Sc4O5 (space group I4/m, #87) | r²SCAN | density: 4.13 g/cm³ | energy above competing phases: 89 meV/atom | cohesive energy: 6.85 eV/atom | states at Fermi level: 0.33 per eV per atom
Li5Cd4Al2VS12 (space group P-4, #81) | r²SCAN | density: 3.09 g/cm³ | cohesive energy: 3.61 eV/atom
FeO2 (space group Ima2) | r²SCAN+U | density: 2.59 g/cm³ | energy above competing phases: 482 meV/atom
Mn3Ni (space group P4/mmm, #123) | r²SCAN | density: 6.87 g/cm³ | energy above competing phases: 8 meV/atom | cohesive energy: 3.73 eV/atom | states at Fermi level: 0.68 per eV per atom
BaPd5Bi3 (space group Cmcm, #63) | r²SCAN | density: 10.22 g/cm³ | energy above competing phases: 31 meV/atom | cohesive energy: 3.73 eV/atom | states at Fermi level: 0.43 per eV per atom
Mn2Rh2S5 (space group R3m, #160) | r²SCAN+rVV10 | density: 5.04 g/cm³ | energy above competing phases: 46 meV/atom | cohesive energy: 4.58 eV/atom | states at Fermi level: 0.13 per eV per atom
Pb3Se4 (space group C2, #5) | r²SCAN+rVV10 | density: 7.74 g/cm³ | energy above competing phases: 8 meV/atom | cohesive energy: 3.44 eV/atom
Li2NiN (space group Cmcm, #63) | GGA-PBEsol | density: 3.53 g/cm³ | energy above competing phases: 102 meV/atom | states at Fermi level: 0.57 per eV per atom
Mg4SnO5 (space group I4/mmm) | r²SCAN+rVV10 | density: 4.51 g/cm³ | energy above competing phases: 88 meV/atom | cohesive energy: 5.12 eV/atom
Ti2O3 (space group Im-3m, #229) | r²SCAN | density: 4.32 g/cm³ | energy above competing phases: 76 meV/atom | cohesive energy: 6.65 eV/atom | states at Fermi level: 0.46 per eV per atom; vs measured: Ti2O3 (R-3c): cohesive energy = 6.7 eV per atom (heat of atomization of crystalline solid); Ti2O3 (hexagonal, R-3c): density = 4.6 g/cm³ (theoretical density)
Y2O2(CN2) (space group Immm) | r²SCAN | density: 3.52 g/cm³ | energy above competing phases: 57 meV/atom | cohesive energy: 6.79 eV/atom
Au5SbS4 (space group P21/c, #14) | r²SCAN+rVV10 | density: 8.94 g/cm³ | energy above competing phases: 38 meV/atom | cohesive energy: 3.50 eV/atom
Al2NbO5 (space group P-1, #2) | r²SCAN | density: 4.35 g/cm³ | energy above competing phases: 42 meV/atom | cohesive energy: 6.55 eV/atom
Mn2CuAl (space group Fm-3m, #225) | r²SCAN | density: 6.13 g/cm³ | energy above competing phases: 88 meV/atom | cohesive energy: 3.62 eV/atom | states at Fermi level: 0.43 per eV per atom
UIr2 (space group P63/mmc) | r²SCAN | density: 19.26 g/cm³ | energy above competing phases: 59 meV/atom | cohesive energy: 7.19 eV/atom | states at Fermi level: 0.95 per eV per atom; vs measured: UIr2 (MgCu2 type (C15), Fd-3m): density = 19.62 g/cm³ (293 K, X-ray powder diffraction)
Lu2VMnC3 (space group Cm, #8) | GGA-PBEsol | density: 9.36 g/cm³ | energy above competing phases: 20 meV/atom | states at Fermi level: 0.32 per eV per atom
TaVSbTe6 (space group P21/m, #11) | r²SCAN+rVV10 | density: 7.37 g/cm³ | energy above competing phases: 120 meV/atom | cohesive energy: 3.70 eV/atom | states at Fermi level: 0.49 per eV per atom
LuGa3O6 (space group P21/c, #14) | r²SCAN+rVV10 | density: 7.72 g/cm³ | energy above competing phases: 29 meV/atom | cohesive energy: 5.67 eV/atom
NiZrSe5 (space group P21/m, #11) | r²SCAN+rVV10 | density: 5.76 g/cm³ | energy above competing phases: 31 meV/atom | cohesive energy: 4.31 eV/atom | states at Fermi level: 0.18 per eV per atom
GdAlO2 (space group P21/m) | r²SCAN | density: 5.67 g/cm³ | energy above competing phases: 265 meV/atom | cohesive energy: 6.16 eV/atom | states at Fermi level: 0.11 per eV per atom
calcite-type ScBO3 | r²SCAN | density: 3.44 g/cm³ | energy above competing phases: -24 meV/atom | cohesive energy: 7.00 eV/atom; vs measured: density = 3.47 g/cm³ (calcite, X-ray)
Ga3N2 (space group P-3m1, #164) | r²SCAN | density: 6.04 g/cm³ | energy above competing phases: 186 meV/atom | cohesive energy: 3.96 eV/atom | states at Fermi level: 0.06 per eV per atom
Sc4AlN5 (space group Pmn21, #31) | r²SCAN | density: 4.11 g/cm³ | energy above competing phases: 35 meV/atom
TiSi2N4 (space group I-42d, #122) | r²SCAN | density: 3.63 g/cm³ | energy above competing phases: 194 meV/atom | cohesive energy: 5.97 eV/atom
CaAgCoF6 (space group P-1) | r²SCAN+U | density: 4.44 g/cm³ | energy above competing phases: 63 meV/atom | states at Fermi level: 0.33 per eV per atom
YSbSe4 (space group Pmn21, #31) | r²SCAN+rVV10 | density: 5.37 g/cm³ | energy above competing phases: 10 meV/atom | cohesive energy: 4.03 eV/atom
Mn2Ir3Al3 (space group P4/mmm, #123) | r²SCAN | density: 11.57 g/cm³ | energy above competing phases: 19 meV/atom | cohesive energy: 5.60 eV/atom | states at Fermi level: 0.26 per eV per atom
Li3ScNi2 (space group P3, #143) | r²SCAN | density: 3.22 g/cm³ | energy above competing phases: 40 meV/atom | cohesive energy: 3.22 eV/atom | states at Fermi level: 0.52 per eV per atom
Ti3CoB (space group Pm-3m, #221) | r²SCAN | density: 4.71 g/cm³ | energy above competing phases: 516 meV/atom | cohesive energy: 5.00 eV/atom | states at Fermi level: 0.77 per eV per atom
GaAlTiO5 (space group P2/c, #13), no spin | r²SCAN+U | density: 4.86 g/cm³
MnC6O2N10H8 (space group Aea2) | r²SCAN+rVV10 | density: 2.01 g/cm³ | energy above competing phases: 203 meV/atom | cohesive energy: 4.73 eV/atom
AuTaWTe5 (space group P63mc, #186) | r²SCAN+rVV10 | density: 9.41 g/cm³ | energy above competing phases: 123 meV/atom | cohesive energy: 4.23 eV/atom | states at Fermi level: 0.41 per eV per atom